Simulation summary

formula, space group, functional, result
Cu4Zn5Ga, C2/m, r2SCAN, ρλ figure of merit along the worst transport axis 14.9 ×10⁻¹⁶ Ω m²
C9H6Cl3NO, P2_1/c, r2SCAN+rVV10, average C Bader charge 0.29 e; average H Bader charge 0.10 e; average O Bader charge -1.21 e; average N Bader charge -1.33 e; average Cl Bader charge -0.23 e